Calculated properties

| formula | symmetry | theory | result |
|---|---|---|---|
| Dy3 K4 Nd1 Te8 | R-3m, rhombohedral | r2SCAN+rVV10 shifted to the HSE06 gap | ordinary refractive index at 589 nm 2.94; n (E ∥ c, λ = 589 nm) 2.60 |
| Sr2IrZn3Ga4 | P-4m2 | r²SCAN | total DOS at the Fermi energy calculated with SOC 0.40 per eV per atom |
| RbScGeBr6 | P312 | r2SCAN+rVV10 | electron DOS effective mass 20 m0; Nc at 300 K 2.2e+21 cm⁻³; energy separation to the next conduction band 0.00 eV; hole eff. mass 12 m0; density-of-states mass md* for holes 13 m0; effective density of states at the valence band edge at 300 K 1.1e+21 cm⁻³ |
| Cl6 Cu2 Ga1 | P-1, triclinic | r2SCAN+rVV10 | electron DOS effective mass 7.0 m0; Nc at 300 K 4.7e+20 cm⁻³; energy of the next same-spin conduction band above the lowest conduction band 2.66 eV; hole eff. mass 3.3 m0; density-of-states mass md* for holes 3.8 m0; effective density of states at the valence band edge at 300 K 1.9e+20 cm⁻³ |
| AgCuAsS4 | I-4 | r²SCAN | magnetic moment 0.12 Bohr magnetons per atom |
| As2 Cu9 S12 Sb1 | I-42m, tetragonal | r²SCAN | bulk resistivity times mean free path along the axis where the product is largest 431 ×10⁻¹⁶ Ω m² |
| Ag2 Eu1 In4 Na1 | Amm2, orthorhombic | r²SCAN | Eu quadrupolar coupling magnitude 155 MHz; highest zero-field quadrupole resonance frequency of the Eu nuclei 46.4 MHz |
| C8H14N4O4 | P-1, triclinic | r2SCAN+rVV10 | energy above the convex hull 114 meV atom⁻¹; cohesive energy per atom 4.61 eV per atom; crystal density 1.47 g/cm^3 |
| Fe1 Mn1 Ru1 Si1 | F-43m, cubic | r²SCAN | plasma frequency 3.01 eV; rms band velocity at the Fermi level 2.63 ×10⁵ m/s; ρ·λ 16.2 ×10⁻¹⁶ Ω m² |
| Fe1 O13 Te6 | P-1, triclinic | r2SCAN+U | electron effective mass 4.40 m0 |
| Eu2 H6 Tc1 | Fm-3m, cubic | r²SCAN | magnetic moment 1.44 Bohr magnetons per atom |
| LaCrGe3 | P63/mmc | r²SCAN | plasma frequency 2.08 eV; rms band velocity at the Fermi level 3.63 ×10⁵ m/s; ρ·λ 45.6 ×10⁻¹⁶ Ω m²; minimum plasma energy ħω_p 1.39 eV; largest principal plasma frequency 2.35 eV; electrical resistivity times electron mean free path (ρ·λ) for transport along the best axis 36.5 ×10⁻¹⁶ Ω m² |